At the r2SCAN meta-GGA level, Cr₅Ge₃ (I4/mcm, no. 140) shows a B0 of 83 GPa. At the r2SCAN meta-GGA level, Mg3Pd5 (Cmmm) shows a B0 of 123 GPa. According to r²SCAN+rVV10, As₂Se₆Te (C2/m, no. 12) has a B0 of 38 GPa. According to r2SCAN meta-GGA, B3 beryllium telluride has a B0 of 59 GPa. In experiments on it, the bulk modulus is 66.8 GPa. At the r2SCAN meta-GGA level, Pt₇Si₂Sr₃ (R3̄m, no. 166) shows a B0 of 127 GPa. According to r2SCAN meta-GGA, Co₃RuSc₄ (P4/mmm, no. 123) has a B0 of 106 GPa. According to r²SCAN+rVV10, (NH₄)₂SrFe(CN)₆ (P2₁/c, no. 14) has a B0 of 35 GPa. According to r2SCAN meta-GGA, O₆Pt₃Sr (Cmmm, no. 65) has a B0 of 201 GPa.